| crystal | space group | system | method | substitution energy [eV] |
|---|---|---|---|---|
| SnSi5C4Ge2 | Pmm2 | N substituting for C (site 1 of 4), 1 in 16 | hybrid DFT (HSE06) | 0.2 |